DFT results

formula & space group & system & method & remark & result \\
\hline
Si(100)-(2×1) with 0.5 ML OH and 0.5 ML H (one of each on every dimer, OH all on one side of the row) & - & band of the bend of OH bonded to Hf and Si (one mode per cell) at the reacting site before the step O-H* + O-HfCl3* → (O)2HfCl2* + HCl (earlier: HfCl4 binds at O-H and loses Cl as HCl), cell area 1.2 nm² & PBEsol & - & harmonic wavenumber 944 cm-1 \\
GeO2 in non-crystalline form & - & one NH3 molecule, at one cell's bottleneck, in a ring of 9 Ge and 9 O atoms, centred 2.01 Å from the nearest atom of the undisturbed glass, closest contact H to O 2.07 Å & r²SCAN+rVV10 & a learned potential made the glass; a lower path may be missing & length of the hop over the barrier 1.7 Å; largest net move of an atom of the glass in the hop over the barrier 0.7 Å; barrier of that single hop from its shallower side (at coarser settings) 0.05 eV; barrier of that single hop from its deeper side (at coarser settings) 0.78 eV \\
Ge(110) whose top-layer Ge atoms each carry one F & - & etch step (*Ge)GeF3 + Br2(g) → *GeBr + GeBrF3(g) (Br2 breaking the last Ge-Ge back bond; once the site has reacted with 2 F2), 1.36 nm² surface cell & r²SCAN+rVV10 & - & length of the new Ge-Br bond in the product 2.36 Å \\
GaSe-prototype InS (one layer) over a polar α-In2Se3-prototype In2S3 monolayer & - & 1×1 on 1×1 supercell, polar layer strained to match, its dipole pointing toward the GaSe-type InS on its fourfold side & rev-vdW-DF2 & not checked against measurements; this method probably binds layers somewhat too strongly & interlayer binding energy 15.85 meV/Å² \\
Mo(acac)3(ads) on Mo(110) at a precoverage of 14.3 Al nm⁻² & - & 1.75 nm² cell, acac: acetylacetonate & optB88-vdW//rev-vdW-DF2 & the same calculation in rev-vdW-DF2 missed its lab check on clean surfaces & adsorption energy (negative if bound) -0.88 eV \\
first TS of aqueous HCl-mediated Sn-N bond cleavage in the oxidised Sn nitride surface model cluster SnF3-NHSn(OH)3 & - & 3 further explicit waters, etchant at 1 mol/L, its parts already together, a path on which the metal first binds the new group; at this point: Sn-Cl forms & B3LYP-D4/C-PCM & - & Sn-N distance (bond to the leaving group) 2.159 Å; magnitude of the imaginary frequency 58 cm-1; Sn-Cl distance (forming bond) 3.406 Å; angle between the forming bond and the bond to the leaving group 69 degrees \\
wurtzite ZnO with Li on 16.7% of the cation sites and Ga on 16.7% of the cation sites & - & stress-free, one quasi-random Zn32Li8Ga8O48 cell & r²SCAN+rVV10 & not checked against measurements & static permittivity perpendicular to c (at fixed strain) 8.78; static permittivity along c (at fixed strain) 9.48 \\
monoclinic gallium oxide & - & complex of the hydrogen interstitial and a native oxygen interstitial, total magnetization (μB): 0 for q = +1, 1 for q = 0 & r2SCAN & a lower electronic state was found; one charge is never the lowest (negative U); one vibration describes it poorly; from an extrapolated curve; such barriers missed their lab check, and real ones can be far lower & classical capture barrier from the configuration-coordinate curves (electron capture at charge +1) 0.74 eV \\
alpha-quartz SiO2 & P3221 & Re on Si's site, charge +1, spin 1, about C2 symmetry, nucleus: O with 2 Si at 1.60 to 1.62 Å, 3.52 Å from the atom with the most spin, mean of 2 alike & PBEsol on HSE06 geometries & - & isotropic ¹⁷O hyperfine coupling a -0.70 MHz; axial ¹⁷O hyperfine coupling b (A∥ = a + 2b) -0.31 MHz; quadrupole coupling eQVzz/h of ¹⁷O -4.99 MHz; net spin on the atom (in its Voronoi cell) 0.003 electrons \\
amorphous InGaZnO4 with 6.9 OH/nm² & - & band of the O-H stretch of OH bonded to In and Zr (mixed with the O-H stretch of OH bonded to Ga; one mode per cell) at the reacting site after the step O-ZrCl3* + H2O → O-ZrCl2(OH)* + HCl (earlier: ZrCl4 binds at O-H and loses Cl as HCl), cell area 1.2 nm² & PBEsol & not checked against measurements; one small patch, and a learned potential made the glass; other bonds also changed, which the equation doesn't show; the product may have lower forms; rough, from few k-points & infrared intensity (per cell, summed over both in-plane directions) 92 km/mol \\
amorphous oxide with a metal composition of In:Ga:Zn = 2:3:1 & - & O atom (bonded to 2 In, 1 Ga and 1 Zn; 3.26 Å from the defect) at an O vacancy holding one H (charge +1; as H on metal; the missing O was bonded to 3 In and 1 Ga; nearest metals In at 2.3 Å, In at 2.4 Å, Ga at 2.4 Å, In at 2.5 Å and Ga at 2.8 Å) & HSE06 on r²SCAN geometries & such values missed their lab check; a learned potential made the glass & quadrupole coupling C_Q of ¹⁷O -4.71 MHz \\
aqueous In(OH)2(H2O)-PH2 + HF reaction (In–P cleavage, InP cluster model) & - & +1 explicit H₂O, etchant 1 mol/L, metal coordinates the incoming group first & B3LYP-D4/C-PCM & this method missed its lab check; the metal has fewer neighbors than in many solids, so may react far more easily than its film; the metal may hold too few waters; ωB97M-V's barriers on metals are below measured ones & Gibbs energy rise at 25 °C (between the two points that set ωB97M-V's barrier) 94.7 kJ/mol \\
short-circuited Pt(111)/wurtzite Al0.67Sc0.33N(0001)/Pt(111) capacitor & - & 8 cation planes thick, ordered alloy with zigzag chains of the rarer cation, fcc Pt strained to fit the film, abrupt single-domain model, polarized from bottom to top, with one N moved from the film's outermost layer into the electrode at the bottom interface, one per 55 Å², neutral cell & spin-polarized r²SCAN+rVV10 on geometries relaxed without spin & not checked against measurements; an electrode reconstructed & energy to move that N into the electrode 2.00 eV \\
third transition state in the aqueous cleavage of the Ge-Ge bond of Ge(OGeH3)3-GeH3 (a cluster model of germanium under its native oxide) by HF2⁻ & - & 3 further explicit waters, etchant at 1 mol/L, associative path; at this point: H transfer & ωB97M-V/SMD//B3LYP-D4 & - & intrinsic atomic orbital charge on the central Ge 1.80 e; intrinsic atomic orbital charge on the leaving Ge -0.15 e \\
amorphous oxide with a metal composition of In:Ga:Zn = 4:2:3 & - & O atom (bonded to 1 In and 3 Zn; 2.84 Å from the defect) at an O vacancy with one H 2.2 Å away (charge -1; as H on metal; the missing O was bonded to 1 In, 1 Ga and 2 Zn; the metals nearest to the vacant site are Zn at 1.4 Å, Ga at 1.5 Å, Zn at 2.0 Å, In at 2.4 Å and Zn at 3.4 Å) & r2SCAN & not checked against measurements; a learned potential made the glass; it may ionize in a larger cell; metals trap two of the electrons, and in HSE06 such forms are almost never as stable as charge +1; without the cell's charged background, about 0.2 eV higher per unit of positive charge; with the core hole its sign may differ & initial-state O 1s binding-energy shift (relative to its element's mean in the defect-free film) -0.29 eV; initial-state O 1s binding-energy shift (relative to the same atom without the defect) 0.12 eV \\
GaF3(01-12) with a single GaF3 unit added & - & reaction Ga* + 3 F* + 3 HCOOH(g) → Ga(HCOO)3(g) + 3 HF(g) at the added Ga atom (originally bonded to 6 F), 2.01 nm² surface cell & ωB97M-V//r²SCAN+rVV10 & r2SCAN+rVV10 missed its lab check on which materials etch & overall reaction energy per atom removed 2.15 eV \\
vacuum-separated ZrO2 (001) slab containing 6 cation planes and constructed from the antipolar orthorhombic structure (space group Pbca) & - & orientation given for a 10.1 × 5.3 × 5.1 Å bulk cell, uncapped, gadolinium doping in the outermost cation plane, 2 Gd in place of Zr with 1 oxygen vacancy per 53 Å² cell & one-shot HSE06 on r²SCAN+rVV10 orbitals and geometries & not checked against measurements; includes a lasting rearrangement of the host; the k-mesh can miss a band edge; 4f levels left out & ionisation energy (face near the dopants) 7.52 eV; ionisation energy (far face) 7.60 eV; electron affinity (face near the dopants) 2.59 eV; electron affinity (far face) 2.67 eV; calculated band gap (counting any surface states) 4.93 eV \\
near-interface O interstitial in HfSiO4/Si(001) & - & 0.5 Å into the Si from interface 2, the lower (001) face of Si against HfSiO4, bonded to 2 Si at charge 0, Fermi level at the VBM of Si, against O2 molecules & HSE06 & one site in one model; not checked against measurements & formation energy (charge 0) -4.24 eV \\
bare tetragonal SrTiO3(001), SrO-ended & - & ordered monolayer of the amine C4H11N (R-NH2 → RNH2*, R = butyl), 3.3 molecules per nm², 1 per cell & rev-vdW-DF2 & this kind of calculation missed its lab check; such changes were mostly too negative & change in work function on coating (the step in the vacuum level, with no band bending) 0.10 eV \\
first transition state in the aqueous cleavage of the B-O bond of B(OH)2-OSi(OH)3 (a cluster model of borosilicate glass) by HF2⁻ & - & 6 further explicit waters, etchant at 1 mol/L, associative path; at this point: B-F forms & ωB97M-V/SMD//B3LYP-D4 & - & B-O Wiberg bond order (bond to the leaving group) 0.89; intrinsic atomic orbital charge on the central B 0.90 e; intrinsic atomic orbital charge on the leaving O -0.88 e; B-F Wiberg bond order (forming bond) 0.30 \\
amorphous Al2O3 with fluorine, reconstructed & - & one impact of a neutral 35 eV Ar atom, θ = 0°, impact point 0.1 Å from the topmost atom, F, trajectory 0.07 Å from F sitting 1.3 Å above the top and 0.98 Å from top-level Al, T = 0 K & r²SCAN molecular dynamics & not checked against measurements; one trajectory, not a mean; a learned potential made the glass & number of the slab's bonds left broken (between the atoms that remain, after relaxing) 2; number of new bonds in the slab (between the atoms that remain, after relaxing) 3 \\
NiF2(110) & - & reaction Ni(OCH3)* + F* → Ni vacancy + NiF(OCH3)(g) at a top Ni atom (originally bonded to 5 F), 1.20 nm² cell & ωB97M-V//r²SCAN+rVV10 & not checked against measurements & desorption energy of the etch product 5.84 eV \\
Si0.5Ge0.5(100) with OH on the Si atom and H on the Ge atom of every dimer, alternating sides along the row & - & band of the bend of GeH bonded to three Si (2 modes per cell) at the reacting site before the step O-H* + SiMe3(NMe2) → O-SiMe3* + HNMe2, cell area 1.2 nm² & r²SCAN+rVV10 & one random arrangement of the alloy & harmonic wavenumber of the band's lowest mode 548 cm-1; harmonic wavenumber of the band's highest mode 573 cm-1 \\
amorphous oxide with a metal composition of In:Ga:Zn = 1:4:1 & - & O atom (bonded to 1 Ga and 2 Zn at 1.81 to 1.98 Å), quenched, defect-free, sample ID 5 & LAK on r²SCAN geometries & such values missed their lab check; a learned potential made the glass; the sign means little, as η is near 1 & quadrupole coupling C_Q of ¹⁷O -4.50 MHz \\